Calculated properties

Calculations on Tl2Ag2SeTe (P-6m2) with DFT (LDA) yield an average volume per atom of 25.1 A^3/atom.